formula; symmetry; functional; elastic constant C44 [GPa]; Voigt-Reuss-Hill Poisson ratio ν_VRH; polycrystalline P-wave velocity [km/s]; transverse wave speed c_T in a polycrystalline solid [km/s]; Debye temperature (elastic) [K]
Ti3C2N; P-3m1; MACE-MPA-0 (machine-learned potential); 210.6; 0.213; 10.44; 6.308; 963.7
ZrNbSn2Sb2; P4mm; PET-OMat-S (machine-learned potential); 58.45; 0.252; 4.614; 2.657; 307.9
NaCu4P3; R-3m; MACE-MPA-0 (machine-learned potential); 25.85; 0.315; 4.729; 2.456; 320.7
Ag1 Au1 Mg1 Y1; F-43m; r2SCAN meta-GGA; 17.69; 0.397; 3.573; 1.476; 181.2
ordered Mg0.75Cd0.25O; P3m1; SevenNet-l3i5+D3(BJ) (machine-learned potential); 28.32; 0.361; 6.304; 2.943; 418.8
Sb1 Sr1; P6_3/mmc; GGA-PBEsol; 24.72; 0.280; 3.563; 1.969; 197.6
Mo1 N4 Ti1 Zr2; I4/mmm; SevenNet-0 (machine-learned potential); 25.65; 0.391; 6.957; 2.941; 442.8
LiCo2Ge; Fm-3m; GGA-PBEsol; 129.4; 0.248; 6.363; 3.683; 554.8